Compound & Space group & Case & Theory & Remark & Result \\
\hline
O vacancy near the nitrided SiO2/4H-SiC interface (polar faces) & - & 5.6 Å into the amorphous SiO2 from interface 1, the Si face, (0001), of 4H-SiC against nitrided SiO2, total charge 0, reaction: Si-Si + HF → Si-F + H-Si & HSE06 hybrid DFT & one path at one site in one model; an end point may not be fully relaxed; may include a change elsewhere in the stack; not checked against measurements & energy of the initial state with respect to the neutral site plus free HF -0.17 eV; final-state energy relative to the isolated neutral site and gas-phase HF -2.73 eV \\
Nb2N & P-31m & Li migration by the vacancy mechanism, on Nb's site, paired with a vacancy of Nb, rich limits set by the pure elements or spontaneous vacancies, ignoring other compounds & optB86b-vdW on r2SCAN geometries & the same calculation in r2SCAN missed its lab check; diffusion in real samples may be far faster & Q with thermal equilibrium vacancies (Nb-rich limit) 5.82 eV; Q with thermal equilibrium vacancies (N-rich limit) 4.24 eV \\
amorphous 2:3:1 indium-gallium-zinc oxide & - & O atom (neighbours In at 2.08 Å (which has 6 O), In at 2.13 Å (5 O), In at 2.14 Å (6 O)), defect-free, quenched sample 1, 1 eV broadening, energy scale calibrated to ZnO's measured peak & r2SCAN with half a core hole & not checked against measurements; a learned potential made the glass & O K-edge absorption cross section at the 1st of 3 peaks 0.96 Mb; O K-edge XANES peak height (absolute cross section, 2nd of 3 peaks) 0.76 Mb; O K-edge absorption cross section at the 3rd of 3 peaks 0.77 Mb \\
hydroxylated monoclinic HfO2 (-111) with terminal and bridging OH densities of 2.3 and 2.3 nm⁻² respectively & - & reaction O-H* + GeI4 → O-GeI3* + HI (first ligand exchange), 1.31 nm² cell & transition-state theory on rev-vdW-DF2//r2SCAN+rVV10 & r2SCAN+rVV10 missed its lab check on barriers; the products lie above the transition state; the saddle may be that of another motion; this method's largest rise lies between other states & log10 of the rate constant of crossing the barrier from an intermediate in s⁻¹, 100 °C 10.2; log10 of the rate constant of crossing the barrier from an intermediate in s⁻¹, 200 °C 10.7; log10 of the rate constant of crossing the barrier from an intermediate in s⁻¹, 300 °C 11.1; log10 of the rate constant of crossing the barrier from an intermediate in s⁻¹, 400 °C 11.3 \\